Calculated properties

Calculations on CsInBr3 (Fm-3m) with HSE yield a calculated band gap of 1.07 eV.